wurtzite gallium nitride, F interstitial defect, charge 0, spin 1/2, about Cs symmetry, nucleus: Ga with 4 N at 1.88 to 1.95 Å, 1.88 Å from the atom with the most spin by DFT-HSE06 (remark: this charge is never the stable one; the isotropic part lacks core polarization) → isotropic hf interaction constant a of ⁶⁹Ga -106 MHz, ⁶⁹Ga anisotropic hyperfine parameter b (A∥ = a + 2b) 2.29 MHz